DFT results

Mo(CO)6 adsorbed on amorphous HfO2 with 6.7 F per nm², coverage 0.84 per nm², intact by r²SCAN+rVV10 (remark: one small patch, and a learned potential made the glass; the surface is metastable, as it has a lower form) → shortest O(adsorbate)-Hf(surface) bond length 2.38 Å, maximum change in Mo–C bond length upon adsorption -0.057 Å, maximum change in C–O bond length upon adsorption 0.019 Å